First-principles data

[HSE06] Al3InP4 (P-43m), H incorporated on the P sublattice (H_P), chemically ordered alloy: distance from the H atom to its nearest neighbour, Al (charge +2) = 1.77 Å, displacement of the H atom from the lattice site (charge +2) = 0.89 Å, distance from the H atom to its nearest neighbour, Al (charge 0) = 1.83 Å, displacement of the H atom from the lattice site (charge 0) = 1.31 Å, distance from the H atom to its nearest neighbour, Al (charge -1) = 1.70 Å, displacement of the H atom from the lattice site (charge -1) = 1.27 Å